amorphous InZnO_x (In/Zn = 2/1), O atom (bonded to 1 In and 3 Zn; 2.58 Å from the defect) at an O vacancy holding one H (charge +1; as H on metal; the missing O was bonded to 3 In and 1 Zn; nearest metals Zn at 2.2 Å, In at 2.2 Å, In at 2.3 Å, In at 2.3 Å and Zn at 3.4 Å) | LAK on r2SCAN geometries (remark: such values missed their lab check; a learned potential made the glass) | quadrupole coupling C_Q of ¹⁷O 1.80 MHz
non-crystalline Ga2O3, O atom (bonded to 3 Ga; 2.59 Å from the defect) at interstitial H (charge -1; as H on metal; nearest metals Ga at 1.5 Å, Ga at 1.9 Å, Ga at 2.9 Å, Ga at 3.2 Å and Ga at 3.3 Å) | DFT-r2SCAN (remark: such values missed their lab check; a learned potential made the glass; usually not the lowest form at this charge) | quadrupole coupling C_Q of ¹⁷O 5.34 MHz | field-gradient asymmetry η 0.51
amorphous InGaZnO4, O atom (bonded to 2 In and 2 Ga; 2.83 Å from the defect) at an O vacancy holding one H (charge +1; as H on metal; the missing O was bonded to 1 In, 1 Ga and 1 Zn; nearest metals Ga at 1.7 Å, Zn at 2.1 Å, In at 2.3 Å, Zn at 2.8 Å and Zn at 3.0 Å) | HSE06 on r2SCAN geometries (remark: such values missed their lab check; a learned potential made the glass) | quadrupole coupling C_Q of ¹⁷O 1.92 MHz
In-Ga-Zn oxide (amorphous, 4:1:1 metal atomic ratio), O atom (bonded to 4 In; 3.93 Å from the defect) at an O vacancy holding one H (charge +1; as H on metal; the missing O was bonded to 1 In and 2 Ga; nearest metals Ga at 1.8 Å, In at 2.3 Å, Ga at 2.7 Å, In at 3.6 Å and In at 3.6 Å) | LAK on r2SCAN geometries (remark: such values missed their lab check; a learned potential made the glass) | quadrupole coupling C_Q of ¹⁷O -1.66 MHz
amorphous InGaO_x (In/Ga = 1/1), O atom (bonded to 1 In and 2 Ga at 1.82 to 2.44 Å), quenched sample no. 4, free of defects | LAK on r2SCAN geometries (remark: such values missed their lab check; a learned potential made the glass) | quadrupole coupling C_Q of ¹⁷O 4.79 MHz
amorphous In-Ga-Zn oxide (In:Ga:Zn = 2:1:1), O atom (bonded to 1 Ga and 2 Zn at 1.88 to 1.91 Å), defect-free, quenched sample 5 | r2SCAN with semicore states (remark: such values missed their lab check; a learned potential made the glass) | quadrupole coupling C_Q of ¹⁷O 4.80 MHz
amorphous InGaO_x (In/Ga = 1/2), O atom (bonded to 2 In and 2 Ga; 3.77 Å from the defect) at interstitial H (charge +1; as a hydroxyl; nearest metals Ga at 2.4 Å, Ga at 2.4 Å, Ga at 2.7 Å, Ga at 2.8 Å and Ga at 3.0 Å) | HSE06 on r2SCAN geometries (remark: such values missed their lab check; a learned potential made the glass; includes a lasting rearrangement of the glass; the sign means little, as η is near 1) | quadrupole coupling C_Q of ¹⁷O -2.01 MHz
amorphous GaZnO_x (Ga/Zn = 1/5), O atom (bonded to 1 Ga and 2 Zn; 3.98 Å from the defect) at interstitial H (charge +1; as a hydroxyl; nearest metals Zn at 2.6 Å, Zn at 2.7 Å, Zn at 2.8 Å, Zn at 3.0 Å and Zn at 3.0 Å) | LAK on r2SCAN geometries (remark: such values missed their lab check; a learned potential made the glass; includes a lasting rearrangement of the glass) | quadrupole coupling C_Q of ¹⁷O 4.28 MHz
In-Ga-Zn oxide (amorphous, 2:1:2 metal atomic ratio), O atom (bonded to 1 In and 2 Zn; 3.97 Å from the defect) at an O vacancy holding one H (charge +1; as H on metal; the missing O was bonded to 1 In, 1 Ga and 1 Zn; nearest metals Ga at 1.6 Å, Zn at 2.0 Å, In at 2.4 Å, Zn at 3.5 Å and Zn at 3.7 Å) | LAK on r2SCAN geometries (remark: such values missed their lab check; a learned potential made the glass) | quadrupole coupling C_Q of ¹⁷O 3.75 MHz
amorphous In-Ga oxide (In:Ga = 3:1), O atom (bonded to 4 In at 2.06 to 2.20 Å), defect-free, quenched sample 1 | LAK on r2SCAN geometries (remark: such values missed their lab check; a learned potential made the glass; the sign means little, as η is near 1) | quadrupole coupling C_Q of ¹⁷O -1.26 MHz
In-Ga-Zn oxide (amorphous, 5:1:6 metal atomic ratio), O atom (bonded to 2 In and 1 Zn; to 3 In and 1 Zn without the defect; 2.84 Å from the defect) at an O vacancy holding one H (charge +1; as H on metal; the missing O was bonded to 1 In, 1 Ga and 1 Zn; nearest metals Zn at 1.8 Å, Ga at 2.0 Å, In at 2.7 Å, Zn at 3.3 Å and Zn at 3.4 Å) | LAK on r2SCAN geometries (remark: such values missed their lab check; a learned potential made the glass) | quadrupole coupling C_Q of ¹⁷O 2.92 MHz
In-Ga-Zn oxide (amorphous, 2:3:1 metal atomic ratio), O atom (bonded to 2 In and 1 Ga at 1.87 to 2.20 Å), quenched sample no. 1, free of defects | LAK on r2SCAN geometries (remark: such values missed their lab check; a learned potential made the glass) | quadrupole coupling C_Q of ¹⁷O 4.96 MHz
In-Ga-Zn oxide (amorphous, 1:1:4 metal atomic ratio), O atom (bonded to 3 Zn; to 4 Zn without the defect; 1.61 Å from the defect) at an O vacancy holding one H (charge +1; as H on metal; the missing O was bonded to 4 Zn; nearest metals Zn at 2.1 Å, Zn at 2.3 Å, Zn at 2.4 Å, Zn at 2.6 Å and Zn at 3.3 Å) | LAK on r2SCAN geometries (remark: such values missed their lab check; a learned potential made the glass; includes a lasting rearrangement of the glass) | quadrupole coupling C_Q of ¹⁷O 4.32 MHz
amorphous InZnO_x (In/Zn = 1/1), O atom (neighbours Zn at 2.04 Å (which has 5 O), In at 2.06 Å (5 O), Zn at 2.15 Å (5 O), In at 2.21 Å (5 O); 2.55 Å from the defect) at interstitial H (charge -1; as H on metal; nearest metals In at 1.8 Å, Zn at 1.9 Å, In at 2.5 Å, In at 2.8 Å and Zn at 2.8 Å) | LAK on r2SCAN geometries (remark: such values missed their lab check; a learned potential made the glass; usually not the lowest form at this charge; the sign means little, as η is near 1) | quadrupole coupling C_Q of ¹⁷O -2.22 MHz | field-gradient asymmetry η 0.94
In-Ga-Zn oxide (amorphous, 1:1:2 metal atomic ratio), O atom (bonded to 3 Zn at 1.90 to 1.94 Å), quenched sample no. 2, free of defects | HSE06 on r2SCAN geometries (remark: such values missed their lab check; a learned potential made the glass) | quadrupole coupling C_Q of ¹⁷O 3.91 MHz
In-Ga-Zn oxide (amorphous, 1:2:1 metal atomic ratio), O atom (bonded to 1 Ga and 2 Zn; 3.88 Å from the defect) at interstitial H (charge -1; as H on metal; nearest metals Zn at 1.5 Å, Ga at 2.1 Å, In at 3.3 Å, Zn at 3.4 Å and Ga at 3.5 Å) | HSE06 on r2SCAN geometries (remark: such values missed their lab check; a learned potential made the glass; usually not the lowest form at this charge; includes a lasting rearrangement of the glass) | quadrupole coupling C_Q of ¹⁷O 4.66 MHz
amorphous In-Zn oxide (In:Zn = 1:3), O atom (bonded to 3 In and 1 Zn; 3.97 Å from the defect) at an O vacancy holding one H (charge -1; as H on metal; the missing O was bonded to 2 In and 2 Zn; nearest metals Zn at 1.8 Å, In at 2.0 Å, In at 2.3 Å, Zn at 2.4 Å and Zn at 3.3 Å) | DFT-r2SCAN (remark: such values missed their lab check; a learned potential made the glass; it may ionize in a larger cell; metals trap two of the electrons, and in HSE06 such forms are almost never as stable as charge +1) | quadrupole coupling C_Q of ¹⁷O 1.79 MHz | field-gradient asymmetry η 0.75
amorphous InGaO_x (In/Ga = 1/5), O atom (bonded to 1 In and 2 Ga; 2.96 Å from the defect) at interstitial H (charge -1; as H on metal; nearest metals Ga at 1.6 Å, In at 2.5 Å, Ga at 3.0 Å, Ga at 3.2 Å and Ga at 3.5 Å) | LAK on r2SCAN geometries (remark: such values missed their lab check; a learned potential made the glass; usually not the lowest form at this charge) | quadrupole coupling C_Q of ¹⁷O 4.38 MHz
In-Ga-Zn oxide (amorphous, 10:1:1 metal atomic ratio), O atom (bonded to 3 In and 1 Zn at 2.08 to 2.21 Å), quenched sample no. 4, free of defects | LAK on r2SCAN geometries (remark: such values missed their lab check; a learned potential made the glass) | quadrupole coupling C_Q of ¹⁷O 2.54 MHz
amorphous In-Ga-Zn oxide (In:Ga:Zn = 4:2:3), O atom (bonded to 1 In, 1 Ga and 1 Zn; 2.21 Å from the defect) at an O vacancy (charge 0; the missing O was bonded to 2 In and 2 Ga; nearest metals Ga at 1.5 Å, Ga at 1.9 Å, In at 2.4 Å, In at 2.5 Å and Zn at 3.5 Å) | HSE06 on r2SCAN geometries (remark: such values missed their lab check; a learned potential made the glass; it may ionize in a larger cell) | quadrupole coupling C_Q of ¹⁷O 5.90 MHz
In-Ga-Zn oxide (amorphous, 5:1:3 metal atomic ratio), O atom (bonded to 2 In and 2 Zn; 2.88 Å from the defect) at an O vacancy holding one H (charge -1; as H on metal; the missing O was bonded to 1 Ga and 2 Zn; nearest metals In at 1.6 Å, In at 1.8 Å, Zn at 1.9 Å, Zn at 3.5 Å and In at 3.6 Å) | HSE06 on r2SCAN geometries (remark: such values missed their lab check; a learned potential made the glass; it may ionize in a larger cell; metals trap two of the electrons, and in HSE06 such forms are almost never as stable as charge +1) | quadrupole coupling C_Q of ¹⁷O 1.97 MHz
In-Ga-Zn oxide (amorphous, 1:4:1 metal atomic ratio), O atom (bonded to 3 Ga; 2.83 Å from the defect) at an O vacancy holding one H (charge +1; as H on metal; the missing O was bonded to 3 Ga; nearest metals Ga at 1.8 Å, Ga at 2.0 Å, Ga at 2.1 Å, Ga at 2.8 Å and Ga at 3.4 Å) | LAK on r2SCAN geometries (remark: such values missed their lab check; a learned potential made the glass) | quadrupole coupling C_Q of ¹⁷O 4.52 MHz
In-Ga-Zn oxide (amorphous, 3:1:1 metal atomic ratio), O atom (bonded to 3 In and 1 Zn; 3.88 Å from the defect) at interstitial H (charge -1; as H on metal; nearest metals Ga at 1.6 Å, Ga at 2.1 Å, Ga at 3.1 Å, In at 3.2 Å and In at 3.2 Å) | DFT-r2SCAN (remark: such values missed their lab check; a learned potential made the glass; usually not the lowest form at this charge) | quadrupole coupling C_Q of ¹⁷O 3.98 MHz | field-gradient asymmetry η 0.23
In-Ga-Zn oxide (amorphous, 3:2:1 metal atomic ratio), O atom (bonded to 1 In, 1 Ga and 1 Zn; to 2 Ga and 1 Zn without the defect; 1.47 Å from the defect) at interstitial H (charge -1; as a hydroxyl; nearest metals Ga at 2.3 Å, Zn at 2.5 Å, Ga at 2.6 Å, In at 2.8 Å and In at 2.8 Å) | HSE06 on r2SCAN geometries (remark: such values missed their lab check; a learned potential made the glass; metals trap two of the electrons, and in HSE06 such forms are almost never as stable as charge +1; includes a lasting rearrangement of the glass) | quadrupole coupling C_Q of ¹⁷O -4.45 MHz